At the OFR2 level, zirconium telluride (Zr<sub>5</sub>Te<sub>4</sub>) [I4/m, no. 87] (+1.6% isotropic strain within the (001) plane) shows a calculated band gap of 0.00 eV.
According to DFT (PBEsol), Fe<sub>2</sub>IrCo<sub>2</sub>NiGa<sub>2</sub> [P-4m2, no. 115] has a calculated band gap of 0.00 eV.
According to DFT (PBEsol), K2NiF4 [I4/mmm] (remark: not the ground state) has a calculated band gap of 0.48 eV.
At the TPSSh level, Mg<sub>4</sub>MnCd<sub>3</sub>S<sub>4</sub>Te<sub>4</sub> [Cm, no. 8] (ε_[010] = +1.5%, uniaxial) shows a calculated band gap of 2.13 eV.
According to HSE03, C5H5NO3S [P21/c] has a calculated band gap of 4.05 eV.
According to DFT (PBEsol), MnFeIr<sub>2</sub>Co<sub>2</sub>In<sub>2</sub> [P-4m2, no. 115] (P-4m2 chemical order, 100% hetero-pairs) has a calculated band gap of 0.00 eV.
According to BEEF-vdW, the Mo-Ag compound Mo<sub>5</sub>Ag<sub>2</sub> [C2/m, no. 12] has a calculated band gap of 0.00 eV.
At the HSEsol level, TaNb<sub>3</sub>As<sub>4</sub>Se<sub>4</sub> [C2, no. 5] shows a calculated band gap of 0.00 eV.
According to PBEsol+U, copper tantalum fluoride (CuTaF<sub>6</sub>) [P4<sub>2</sub>/mcm, no. 132] (fixed NaTaF<sub>6</sub> cell) has a calculated band gap of 2.97 eV.
At the revTPSS level, the Sc-Au-Sn compound ScAuSn [Pnma, no. 62] shows a calculated band gap of 0.00 eV.
At the revTPSS level, Ca<sub>3</sub>AsBrCl<sub>2</sub> [P4/mmm, no. 123] (fixed Ca<sub>3</sub>PBrCl<sub>2</sub> cell) shows a calculated band gap of 1.76 eV.
At the r2SCAN meta-GGA level, δ-Pd<sub>2</sub>Al<sub>3</sub> shows a calculated band gap of 0.00 eV.
According to DFT (PBEsol), indium aluminum antimonide (In<sub>3</sub>AlSb<sub>4</sub>) [Pmm2, no. 25] (remark: doubtful: the gap is so narrow that the bands may be crossed or inverted) has a calculated band gap of 0.06 eV.
At the PBEsol+D3 level, Hg<sub>8</sub>SeTe<sub>7</sub> [Fmm2, no. 42] shows a calculated band gap of 0.00 eV.
At the DFT-LDA level, GaBN<sub>2</sub> [P-4m2, no. 115] (ε_[110] = +2%, uniaxial) shows a calculated band gap of 3.00 eV.
At the DD-PBE0 level, C<sub>10</sub>H<sub>6</sub>O<sub>6</sub> [C2/c, no. 15] shows a calculated band gap of 4.59 eV.